With r²SCAN-D4/SMD//B3LYP-D4, we obtain for the Si(NH2)3-NH2 + NH4⁺/HF2⁻ reaction in water (Si–N cleavage, silicon nitride cluster model) (with 3 extra water molecules treated explicitly, 1 mol L⁻¹ preassembled etchant, via an associative pathway) (remark: this method missed its lab check) a free energy of the pre-reaction complex with respect to the isolated reactants at 25 °C of -2.5 kJ/mol, a G(TS1) − G(separated reactants) for Si–F formation at 25 °C of 17.4 kJ/mol, a Gibbs free energy of the first intermediate (adduct) relative to the separated reactants at 25 °C of -37.1 kJ/mol, a ΔG of TS2 vs. separated reactants (H transfer, 25 °C) of -33.2 kJ/mol, a Gibbs free energy of the second intermediate (adduct) relative to the separated reactants at 25 °C of -43.2 kJ/mol and a TS3 free energy vs. free reactants (Si-N bond rupture, 25 °C) of -18.0 kJ/mol.
With LC-ωPBE-D3(BJ)/SMD//B3LYP-D4, we obtain for the aqueous oxidation of the Ge-H bond of GeH(GeH3)2-H (a cluster model of germanium) by H2O2 (6 further explicit waters, etchant at 1 mol/L, one-step oxidation) (remark: this method missed its lab check) a free energy of the pre-reaction complex with respect to the isolated reactants at 25 °C of 21.4 kJ/mol, a Gibbs energy of the transition state relative to the separated reactants (Ge-O forms, H-O forms, Ge-H breaks, O-O breaks and H transfer, 25 °C) of 181.7 kJ/mol and a ΔG of the product complex vs. separated reactants (25 °C) of -333.2 kJ/mol.